{"formula": "Ba4CoO5", "sg": "R-3m", "xc": "r2SCAN+U", "computed E_g [eV]": 2.0}
{"formula": "Ba4Ir5Cd", "sg": "C2/m", "xc": "r2SCAN meta-GGA", "maximum local magnetic moment [μB]": 0.40, "magnetisation μ_0M [T]": 0.00, "absolute spin polarisation at the Fermi level [%]": 0.0, "E(lowest non-FM order) − E(FM) [meV per magnetic atom]": -3}
{"formula": "Cu2Li4Se3", "sg": "P-3m1, trigonal", "xc": "r2SCANh", "formation energy from the elements [eV/atom]": -1.0}
{"formula": "Mg3LaSb3", "sg": "R3m, rhombohedral", "xc": "r2SCAN+rVV10", "magnetic moment [Bohr magnetons per atom]": 0.0}
{"formula": "WNi2Os", "sg": "Pmmn", "xc": "r2SCAN meta-GGA", "compression modulus [GPa]": 305}
{"formula": "CrCs2F4", "sg": "C2/m, monoclinic", "xc": "r2SCAN+U", "V/N [Å3/atom]": 23}
{"formula": "AgCSO3F3 (silver trifluoromethanesulfonate)", "sg": "R-3, rhombohedral", "xc": "r2SCAN+D4", "formation energy from the elements [eV/atom]": -1.3}
{"formula": "CrNa2F4", "sg": "P21/c, monoclinic", "xc": "r2SCAN meta-GGA", "computed E_g [eV]": 2.0}